Computed values

MgCd2Se3 (space group Imm2) / HSE06 / theoretical min. direct gap 2.16 eV
monoclinic As2In2Rb (space group C2/m, monoclinic) / r²SCAN / ρ_ph(300 K) along the best-conducting direction (r2SCAN, SOC-corrected where applicable) 30.17 micro-ohm cm
half-Heusler HfNiSn / r²SCAN / enthalpy of formation -0.68 eV/atom
cubic CdO4Rh2 (space group Fd-3m, cubic), temperature: 300 / HSE06 / HSE06 lattice thermal conductivity κ_lat in the c direction at room temperature from the phonon Boltzmann equation 31.64 W m⁻¹ K⁻¹
ZrPtSn (space group F-43m) / r²SCAN / crystal density 10.37 g/cm3 / decomposition energy ΔE_d (compound minus competing phases) -267 meV atom⁻¹ / cohesive energy E_c 6.03 eV/atom
orthorhombic Au3Zr (space group Pmmn, orthorhombic) / r²SCAN / v_F (rms) 5.25 10⁵ m/s / plasma frequency for light polarized along a 4.00 eV / ω_p (E ∥ b) 5.27 eV / plasma frequency along the c axis 3.61 eV
tetragonal KO5Sr2Ta (space group I4/mcm, tetragonal) / r²SCAN / shear modulus 34 GPa / Young's modulus (Y) 84 GPa
trigonal B2CdFKO6Zn2 (space group P-31c, trigonal) / HSE06 / theoretical min. direct gap 5.05 eV